## zinc blende Ge0.5Si0.5, substitutional gold impurity at the silicon site (Au_Si), ordered host, defect in charge state +1
HSE06 results
remark: rough, as its electronic state depends on the k-points; rough, as an atom is too loosely held to be harmonic; the force constants are rough
stretching force constant between gold and each of its 4 nearest germanium atoms: 4.9 eV/Å²